formula, space group, system, method, remark, volume change [%]
Hf5Ge3, "P6_3/mcm, hexagonal", external pressure of 8 GPa, r²SCAN, -, -4.927
Ba2In5Al3, "P-4m2, tetragonal", external pressure of 1.5 GPa, r²SCAN, -, -3.041
Ti2Nb3Ru5, "P4/mmm, tetragonal", external pressure of 5 GPa, r²SCAN, -, -1.968
WSe2, P-6m2, at 1.5 GPa, r²SCAN+rVV10, -, -3.370
Hg4Zn2S3Te3, P3m1, at 4.5 GPa, r²SCAN, -, -7.173
LuAu3As2, C2/m, at 10 GPa, PBEsol, -, -8.714
GeSb2Se2Te2, "R-3m, rhombohedral", external pressure of 1 GPa, r²SCAN, -, -1.758
indium(II) sulfide, "P6_3/mmc, hexagonal", external pressure of 4 GPa, HSE06+D3, -, -10.63
Co2AuSn4, "R-3m, rhombohedral", external pressure of 5 GPa, r²SCAN, -, -3.945
N, C2/m, at 1.5 GPa, HSE06+D3, -, -18.20
manganese(II) hydride, "I4/mmm, tetragonal", external pressure of 15 GPa, PBEsol, not the ground state, -13.09
CrBiTe2, "R-3m, rhombohedral", external pressure of 3 GPa, PBEsol, -, -6.373
MgLa2, "I4/mmm, tetragonal", external pressure of 3 GPa, r²SCAN, -, -8.780
Pt2Al3, "P6_3/mmc, hexagonal", external pressure of 6 GPa, r²SCAN, -, -3.779
TiCuAgF8, "P3m1, trigonal", external pressure of 16 GPa, r²SCAN, -, -11.83
Pd2Se3, "R-3m, rhombohedral", external pressure of 3 GPa, r²SCAN+rVV10, -, -3.259